Calculations on a neutral Ge vacancy (site 3 of 3) in Sn2Ge3SeTe4 [Cm] (30-atom cell, from the pure elements) with LDA yield an E_f of 0.37 eV.

Calculations on a (100)-oriented surface of CsTl2NbTe4 [I-42m] (20.5 Å thick layer) with HISS yield an EA of 3.73 eV.

With HSE, we obtain for As-site Sb in Ca2ZnNAs [P4/mmm] (1 in every 6 substituted) a density of states within about 0.4 eV of the Fermi energy of 0.060 states/eV per atom.

Calculations on Zr2NiAsP [P63/mmc] with r²SCAN yield a cell parameter a of 3.793 angstrom, a c lattice constant of 13.43 angstrom, a crystal density of 6.891 g/cc, an average nearest-neighbor distance ⟨d_NN⟩ of 2.490 angstrom and a shortest interatomic distance of 2.190 angstrom.